Calculated properties

r²SCAN+rVV10 predicts that Cm ScAl3N4(010) on Fm-3m Al(111) (remark: this method missed its lab check) has an electronic permittivity of the film along the normal of 4.81.